First-principles data

| formula | symmetry | method | energy of mixing from PbZrO3 and BaZrO3 in the Amm2 structure [meV/atom] |
|---|---|---|---|
| Ba2PbZr3O9 | C2, monoclinic | PBEsol | 3.005 |